Calculated properties

PBE0-D3(BJ) on r2SCAN+rVV10 geometries run on Si4O5N2 in the amorphous state, reaction Si-N + HBr → Si-Br + H-N of one molecule with one Si-N bond, a single 1.73 Å bond taken as typical, Si under attack has 2 Si–O and 2 Si–N bonds, leaving N bridges 3 Si with angles of 123° and 125° to the attacked bond (remark: barely checked against measurements; a learned potential made the glass; probably about 0.2 eV too low, to judge by coupled cluster on molecules; the attacked bond doesn't fully break) finished: transition-state energy (relative to the free gas and the empty glass) = 1.38 eV, activation barrier (from the molecule's lowest state beside the bond) = 0.62 eV
r2SCAN+rVV10 run on Si(100)-(2×1) with one Si–OH and one Si–H on every dimer (same-side OH ordering along the row), reaction O-H* + Si2Cl6 → O-Si(SiCl3)Cl2* + HCl (first ligand exchange; SiCl3 = trichlorosilyl), simulation box cross-sectional area: 1.18 nm2 (remark: this method missed its lab check on barriers; a higher saddle may lie on the way; a lower path may exist) finished: activation barrier (from the adsorbed state) = 0.52 eV, transition-state energy (relative to the separated reactants) = -0.13 eV, reverse barrier (from the adsorbed products) = 0.66 eV, overall barrier (largest rise from any state to a later one, desorption included) = 0.52 eV
PBEsol on HSE06 geometries run on cubic BN, carbon-sulfur pair (CN–SN), charge +1, spin 1/2, about Cs symmetry, nucleus: N with 4 B at 1.53 to 1.59 Å, 2.57 Å from the atom with the most spin, mean of 2 alike (remark: the sign means little, as η is near 1) finished: quadrupole coupling eQVzz/h of ¹⁴N = 0.46 MHz
HSE06 on r2SCAN geometries run on Sb-doped InP (F-43m, 6.25% of P sites substituted, 1.2×10²¹ cm⁻³), periodically repeated neutral impurity, at the pure host's r2SCAN+rVV10 lattice constants, SOC not included (remark: not checked against measurements) finished: band velocity relative to the undoped band's (corrected for the array's band folding, conduction band, at the level that one electron per dopant would reach) = 1.01, spectral weight kept by the unfolded band (conduction band, at the level that one electron per dopant would reach) = 90 %, share of the band on Sb (conduction band, at the level that one electron per dopant would reach) = 1.6 %, share of the band on the replaced atom before doping (conduction band, at the level that one electron per dopant would reach) = 2.7 %
r2SCAN+rVV10 run on isolated H atom on unsupported graphene containing an SW(55-77) defect, at the saddle point for passage through the sheet (remark: bonds of the sheet break open) finished: net spin moment = 1 μB
PBE0-D3(BJ)/SMD//B3LYP-D4 run on N(CH3)4⁺-assisted Si–Ge cleavage by aqueous OH⁻ in the Si(GeH3)3-GeH3 model of SiGe, with 3 extra water molecules treated explicitly, 1 mol L⁻¹ preassembled etchant, via an associative pathway (remark: this method missed its lab check; the change with temperature is unreliable; ωB97M-V's barriers for Ge and SiGe are far above those from measured etch rates) finished: log10 of the Eyring rate per bond in s⁻¹ (80 °C, 1 mol/L of preassociated etchant) = 3.0
rev-vdW-DF2 run on HCl/Si-covered δ-Ni2Si(100) (b < a < c, Ni-terminated, 15.3 Si/nm²), slab area 1.05 × 10⁻¹⁴ cm² per cell (remark: this method missed its lab check on clean surfaces; an adsorbed state may be short-lived; it binds differently on the clean surface) finished: change in adsorption energy from the clean surface (positive if weaker) = 0.12 eV
r2SCAN+rVV10 with HSE06 band edges run on monoclinic As2Se3 (space group P21/c), interstitial Mn (remark: a lower state may be missing; a charge may not be stable; a further charge may be stable) finished: lowest stable charge = -2 e
RPBE//r2SCAN+rVV10 run on (111) face of β-PbF2, reaction Pb(NMe2)* + F* → Pb vacancy + PbF(NMe2)(g) at a top Pb atom (originally bonded to 7 F), periodic surface cell, 1.35 nm² in area (remark: not checked against measurements; may include a rearrangement of the surface; the vacancy's form may be peculiar to r2SCAN+rVV10) finished: desorption energy of the etch product = 1.40 eV
r2SCAN run on 4H-SiC, boron-boron pair (BC–BSi), 4H structure, net charge 0, Cs-symmetric geometry finished: mean distance from B to 3 C neighbours (for the defect's B nearest to C) = 1.642 Å, mean distance from B to 3 Si neighbours (for the defect's B nearest to Si) = 1.922 Å, net spin moment = 0 μB
r2SCAN run on amorphous phase of In-Ga-Zn-O with 2:1:2 cation stoichiometry, In atom (bonded to 6 O at 2.05 to 2.48 Å), undefected host, quenched structure no. 7 (remark: such values missed their lab check, which had only other elements; a learned potential made the glass) finished: quadrupole coupling C_Q of ¹¹⁵In = -308 MHz, field-gradient asymmetry η = 0.21
CCSD(T)//ωB97X-D3(BJ) run on BCl3 + GeH3 → BCl2 + GeH3Cl (abstraction, gas phase) (remark: the same calculation in ωB97M-V missed its lab check on activation energies; its basis overbinds saddles with such heavy atoms, so the barrier is probably too low) finished: activation enthalpy at 298 K (from separated reactants, doublet path) = 92.6 kJ/mol
RPBE//rev-vdW-DF2 run on elementary step Si3H8* → SiH3SiHSiH3* + H* on the Cl-precovered (6.3 per nm²) Si-terminated PtSi(011) surface, axes b < a < c, slab area 1.58 × 10⁻¹⁴ cm² per cell (remark: not checked against measurements; the surface itself rearranges) finished: reaction energy (each species adsorbed separately) = 1.21 eV
r2SCAN run on amorphous phase of In-Ga-Zn-O with 1:3:6 cation stoichiometry, Zn atom (with a share of the trapped electrons; neighbours O at 1.90, 1.99 and 2.07 Å; nearest metal Ga at 2.38 Å; 4.61 Å from the defect) at an O vacancy holding one H (charge -1; as H on metal; the missing O was bonded to 2 Ga and 1 Zn; nearest metals Ga at 1.7 Å, Zn at 1.9 Å, Ga at 2.5 Å, Zn at 3.2 Å and Ga at 3.3 Å) (remark: not checked against measurements; a learned potential made the glass; it may ionize in a larger cell; metals trap two of the electrons, and in HSE06 such forms are almost never as stable as charge +1; without the cell's charged background, about 0.2 eV higher per unit of positive charge; with the core hole its sign may differ) finished: initial-state Zn 1s binding-energy shift (relative to its element's mean in the defect-free film) = 0.14 eV, initial-state Zn 1s binding-energy shift (relative to the same atom without the defect) = 0.42 eV
r2SCAN run on amorphous In-Ga-O with In:Ga = 1:2, O atom (bonded to 2 In and 1 Ga; 3.88 Å from the defect) at interstitial H (charge -1; as a hydroxyl; nearest metals Ga at 2.5 Å, Ga at 2.5 Å, Ga at 2.5 Å, Ga at 2.6 Å and In at 2.8 Å) (remark: not checked against measurements; a learned potential made the glass; metals trap two of the electrons, and in HSE06 such forms are almost never as stable as charge +1; includes a lasting rearrangement of the glass; without the cell's charged background, about 0.2 eV higher per unit of positive charge; with the core hole its sign may differ) finished: initial-state O 1s binding-energy shift (relative to its element's mean in the defect-free film) = 0.10 eV, initial-state O 1s binding-energy shift (relative to the same atom without the defect) = -0.17 eV
HISS run on Ge dangling bond backed by Si_2Ge, with added O, in the interface region of SiO2 on a strain-relaxed Si0.5Ge0.5(001) substrate, 0.9 Å from interface 1 on the Si0.5Ge0.5 side (remark: one site in one model; a lower structure may be missing; the passivant also bonds to other atoms; its rebonding leaves an atom further out short of a bond; the same calculation in HSE06 missed its lab check) finished: transition level above valence band of Si0.5Ge0.5 (+1/0) = 0.15 eV, transition level above valence band of Si0.5Ge0.5 (0/-1) = 1.07 eV
HSE06 on r2SCAN geometries run on amorphous In-Ga-Zn oxide (In:Ga:Zn = 2:1:3), O atom (bonded to 2 In, 1 Ga and 1 Zn at 1.90 to 2.20 Å), defect-free, quenched sample 5 (remark: such values missed their lab check; a learned potential made the glass) finished: quadrupole coupling C_Q of ¹⁷O = 2.89 MHz
r2SCAN run on amorphous In-Zn-O with In:Zn = 1:2, Zn atom (bonded to 4 O; to 5 O without the defect; 2.59 Å from the defect) at interstitial H (charge -1; as a hydroxyl; nearest metals Zn at 2.5 Å, Zn at 2.6 Å, Zn at 2.7 Å, Zn at 2.8 Å and Zn at 2.9 Å) (remark: such values missed their lab check; a learned potential made the glass; it may ionize in a larger cell; metals trap two of the electrons, and in HSE06 such forms are almost never as stable as charge +1; includes a lasting rearrangement of the glass) finished: quadrupole coupling C_Q of ⁶⁷Zn = 22.1 MHz, field-gradient asymmetry η = 0.28
rev-vdW-DF2 run on alpha-cristobalite SiO2 (101) surface carrying 4.9 × 10¹⁴ single silanols/cm², band of the O-H stretch of OH bonded to Si and Zr (one mode per cell) at the reacting site before the step Zr-O-H* + HfCl4 → Zr-O-HfCl3* + HCl (earlier: ZrCl4 binds at O-H and loses Cl as HCl, then H2O replaces the grafted group's Cl with OH, releasing HCl (three times)), computational cell 1.6 nm² in area finished: mean length of the stretching bonds = 0.979 Å
PBEsol run on Mn impurity in a Σ13 [-111](431) symmetric tilt boundary of BCC Mo, solute coverage 0.99 atoms/nm² (remark: the same calculation in r2SCAN missed its lab check) finished: segregation energy from its most stable site in bulk Mo (negative if bound) (most stable site) = -0.74 eV
transition-state theory on HSE06-D3(BJ)//r2SCAN+rVV10 run on hydroxylated m-HfO2(-111) slab carrying 2.3 terminal OH and 2.3 bridging OH groups per square nanometre, reaction OH* + N2H4 → NHNH2* + H2O (surface group's replacement), simulation box cross-sectional area: 1.31 nm2 (remark: not checked against measurements; the barrier may be largely the molecule's release from another site; the products lie above the transition state) finished: log10 of the rate constant of crossing the barrier in s⁻¹ (from the adsorbed state, 100 °C) = 0.8, log10 of the rate constant of crossing the barrier in s⁻¹ (from the adsorbed state, 200 °C) = 3.3, log10 of the rate constant of crossing the barrier in s⁻¹ (from the adsorbed state, 300 °C) = 4.9, log10 of the rate constant of crossing the barrier in s⁻¹ (from the adsorbed state, 400 °C) = 6.0
r2SCAN+rVV10 run on InGaZnO4 in the amorphous state, reaction In-O + H2 → In-H + H-O of one molecule with one In-O bond, one representative 2.18 Å In–O bond, attacked In bonded to 5 O, leaving O bonded to 1 Ga, 1 Zn and 1 In at 114° and 126° to the bond (remark: a learned potential made the glass) finished: zero-point correction to the energy of the molecule beside the bond before it reacts (relative to the free gas and the empty glass) = 0.23 eV
ωB97M-V/SMD//B3LYP-D4 run on NH3-promoted Si–N hydrolysis of the silicon nitride model cluster Si(NHSiH3)2(NH2)-NHSiH3 in water, 3 additional explicit water molecules, 1 M etchant, associative mechanism (remark: this method missed its lab check; the change with temperature is unreliable; ωB97M-V's Si-N barriers are far below those from measured etch rates) finished: Gibbs energy barrier at 80 °C (largest rise from the reactants or any minimum reached first) = 82.9 kJ/mol, log10 of the Eyring rate per bond in s⁻¹ (80 °C, 1 mol/L of etchant) = 0.6
r2SCAN on HSE06 geometries run on rutile SnO2, fluorine-zinc pair (FO–ZnSn), charge 0, spin 1/2, about Cs symmetry, nucleus: Sn with 6 O at 2.03 to 2.09 Å, 4.8 Å from the atom with the most spin, mean of 2 alike (remark: the isotropic part lacks core polarization) finished: isotropic ¹¹⁹Sn hyperfine coupling a = 28.2 MHz, axial ¹¹⁹Sn hyperfine coupling b (A∥ = a + 2b) = -0.95 MHz
PBEsol on HSE06 geometries run on SiO2/4H-SiC(1-100), O vacancy (charge +1; spin moment 1 μB; 4.6 Å into the amorphous SiO2 from the interface; nearest its centre are Si at 2.1 Å, O at 2.7 Å and O at 2.8 Å) in a stack (remark: atoms' shifts narrowly missed their lab check; one small model of the interface; atoms move off their sites) finished: initial-state Si 2p binding-energy shift caused by the defect (one atom 2.1 Å from the defect's centre) = -0.45 eV, initial-state O 1s binding-energy shift caused by the defect (one atom 2.7 Å from the defect's centre) = 0.30 eV, initial-state O 1s binding-energy shift caused by the defect (one atom 2.8 Å from the defect's centre) = 0.28 eV, initial-state O 1s binding-energy shift caused by the defect (one atom 3.0 Å from the defect's centre) = 0.30 eV, initial-state O 1s binding-energy shift caused by the defect (one atom 3.1 Å from the defect's centre) = 0.83 eV, initial-state O 1s binding-energy shift caused by the defect (one atom 3.3 Å from the defect's centre) = 0.02 eV
HSE06 run on Zn4SeS3 (space group P-43m), interstitial Si, an ordered alloy (remark: a lower state may be missing; a charge may not be stable; the host's gap may be too narrow; this method missed its lab check) finished: transition level above valence band (0/-1) = 2.80 eV, transition level below conduction band (0/-1) = 0.23 eV
TASK run on Si monovacancy near the interface between Si4O5N2 and Si(001), z = 3.4 Å into Si, with z = 0 at interface 1 (remark: one site in one model; shallow levels aren't counted; a nearby site is lower; a lower state of another sort isn't counted; a broken-symmetry spin state) finished: stable charge with the Fermi level at the VBM of Si = 0.00 e, stable charge with the Fermi level at the CBM of Si = -2 e
LDA on PBEsol geometries run on amorphous-phase Ti30Al45N25, melted and then quenched (remark: its elements have begun to separate, so it may depend on the cell's size; a learned potential made the glass) finished: density of states at the Fermi level = 0.49 states/(eV atom)
PBEsol ΔSCF on r2SCAN+rVV10 geometries run on uncovered (111) face of platinum, N atom (in C2H6N; bonded to 2 C, and to 2 Pt of the surface) of the adsorbed product of the step Hf(NMe2)4 → Hf(NMe2)3* + NMe2*, θ = 0.94 nm⁻² (remark: its lab check passed, but had no case like this; the program warned about the relaxation's electronic state; the product may have lower forms) finished: core-level N 1s binding energy (from the Fermi level, calibrated to one measured line) = 398.82 eV
r2SCAN+rVV10 run on hydroxylated wurtzite ZnO(0001), with 5.6 bridging OH per nm², reaction O-H* + Ga(NMe2)3 → O-Ga(NMe2)2* + HNMe2 (first ligand exchange), 1.08 nm² cell (remark: this method missed its lab check on barriers; a higher saddle may lie on the way; a more strongly bound state lies off this path; the polar slab has an unscreened field) finished: activation barrier (from the adsorbed state) = 0.68 eV
ωB97M-V/SMD//B3LYP-D4 run on first transition state in the aqueous cleavage of the Si-O bond of Si(OH)3-OAl(OH)2(H2O) (a cluster model of a silicate of Al) by HF2⁻, 3 further explicit waters, etchant at 1 mol/L, associative path; at this point: Si-F forms finished: Si-O Wiberg bond order (bond to the leaving group) = 0.78, intrinsic atomic orbital charge on the central Si = 1.89 e, intrinsic atomic orbital charge on the leaving O = -1.08 e, Si-F Wiberg bond order (forming bond) = 0.29
rev-vdW-DF2//r2SCAN+rVV10 run on F-terminated m-HfO2(-111) (18.3 F nm⁻²), reaction Hf(NMe3)* + 4 F* → Hf vacancy + HfF4(NMe3)(g) at a top Hf atom (originally bonded to 6 F; already out on the surface, 6.3 Å from its lattice site), on a reconstructed surface, cell area 1.31 nm² (remark: not checked against measurements; the surface has many rebuilt forms, and lower ones may exist; the surface is metastable, as it has a lower form) finished: desorption energy of the etch product = 2.53 eV